## Ce4N2S3 in C2/m
r2SCAN meta-GGA results
μ_0M: 0.21 T
spin polarization at the Fermi level: 84 %

## Rb3CuF5 in P4/mbm
r2SCAN meta-GGA results
μ_0M: 0.068 T